Computed values

* (Zn, Ti) co-doped layered hexagonal AlN with 12.5% Zn and 12.5% Ti on the cation sites, layers held flat, stress-free, one quasi-random Al36Zn6Ti6N48 cell: DFT (PBEsol) (remark: not checked against measurements) a-axis length 3.337 Å, lattice constant c 4.219 Å
* NF<sub>3</sub> on hydroxylated bixbyite Y<sub>2</sub>O<sub>3</sub>(111) with 3.1 bridging OH per nm², coverage 0.52 per nm², intact: HSE06-D3//r2SCAN+rVV10 (remark: not checked against measurements; at best metastable, as a reacted form is lower in r2SCAN+rVV10) adsorption energy, negative when adsorption is favourable -0.30 eV
* CHCO adsorbed on the Ru (10-11) facet: rev-vdW-DF2 (remark: this method missed its lab check) formation energy E<sub>f</sub> with respect to gaseous CH<sub>4</sub>, H<sub>2</sub>O and H<sub>2</sub> 1.72 eV
* monoclinic HfO2 (P21/c), As on O's site, on the O site with 3 Hf neighbours at a mean 2.08 Å, net spin 1 μB at charge 0 and 0 μB at charge -1: DFT (r2SCAN) (remark: one charge is never the lowest (negative U); such values missed their lab check) E<sub>rel</sub> (q = 0, from the q = -1 geometry) 0.87 eV, Huang–Rhys factor on the q = 0 potential energy surface, starting from the q = -1 structure 23, effective harmonic phonon energy of the q = 0 potential energy curve in the 0/-1 configuration coordinate diagram 30 meV, E<sub>rel</sub> (q = -1, from the q = 0 geometry) 0.89 eV, Huang–Rhys factor on the q = -1 potential energy surface, starting from the q = 0 structure 23, effective harmonic phonon energy of the q = -1 potential energy curve in the 0/-1 configuration coordinate diagram 31 meV
* Rh(C2H4)2Cp adsorbed on Rh(111): rev-vdW-DF2 (remark: this method missed its lab check on binding energies) free energy of adsorption with harmonic vibrational contributions at 200 °C and 10 Pa -0.10 eV, free energy of adsorption with harmonic vibrational contributions at 300 °C and 10 Pa 0.17 eV, free energy of adsorption with harmonic vibrational contributions at 400 °C and 10 Pa 0.44 eV
* gas-phase dissociative electron attachment e⁻ + Ta(NtBu)H2 → TaH2 + NtBu⁻: CCSD(T)//ωB97X-D3(BJ) (remark: not checked against measurements; a ground state's spin is unsure) minimum energy thermochemically required for the reaction at 0 K 6.27 eV
* hydrated C<sub>3</sub>H<sub>5</sub>NO<sub>3</sub>²⁻ ion in solution, singlet; ligand, in any protonation state: L-serinate: ωB97M-V/SMD//B3LYP-D4 with no outer waters highest occupied molecular orbital (HOMO) energy -7.939 eV, energy of the lowest unoccupied molecular orbital (which may be diffuse) 1.280 eV, solvation energy ΔE<sub>solv</sub> in implicit solvent -908.3 kJ/mol, total dipole moment (COM origin) 3.19 D
* a regular Sn-Al bond with added H near the interface of amorphous Al2O3 on SnO(001), 0.7 Å into the SnO from interface 1: r2SCAN+rVV10 (remark: one site in one model; shallow levels aren't counted; the passivant doesn't stay bonded at the defect; the defect moves or rebonds away from this site) stable charge state across the SnO band gap 1 e